Calculated properties

Task: estimate the a mean-field microkinetic model on rev-vdW-DF2 (worse than guessing on published processes) result for the Ir(C2H4)2Cp/N2O thermal ALD process for Ir on Ir(111) (doses: 10 Pa for 2 s then 100 Pa for 10 s, with 5 s purges) (remark: this model missed its lab check; the model has no sink for the precursor's carbon, so any that stays limits growth; no growth of Ir, with solid C favoured; that may be false, as this functional puts deposition too far uphill).
Answer: net GPC (Ir, 100 °C) 0.00 atoms/nm² and net GPC (Ir, 200 °C) 0.027 atoms/nm²

Q: What does a mean-field microkinetic model on rev-vdW-DF2 (worse than guessing on published processes) give for thermal ALD of IrSi on Si-terminated IrSi(011) (axes b < a < c) from Ir(EtCp)(cod), then SiH3CH3 (doses: 10 Pa for 2 s then 100 Pa for 10 s, with 5 s purges, cod: 1,5-cyclooctadiene) (remark: this model missed its lab check; growth from the precursor alone may be false; the model has no sink for the precursor's carbon, so any that stays limits growth; no growth of IrSi, with solid C favoured; that may be false, as this functional puts deposition too far uphill; not yet steady)?
A: The net GPC (Ir, 200 °C) is 0.00 atoms/nm² and the net GPC (Si, 200 °C) is 0.00 atoms/nm².